Calculated properties

Compound; Theory; Remark; Static dielectric constant ε0
a-Si₃₂.₅Li₁.₇O₆₅.₈; r2SCAN; a learned potential made the glass; 3.99
a-Hf₂₉.₄La₄.₈O₆₅.₉; r2SCAN; a learned potential made the glass; 18.5
a-Zn₂₀.₁Si₁₁.₄W₆.₄O₆₂.₁; r2SCAN; a learned potential made the glass; 8.43
a-Si₃₁.₂Ba₈.₄Zr₂.₅O₂₁.₄N₃₆.₄; r2SCAN; a learned potential made the glass; 10.6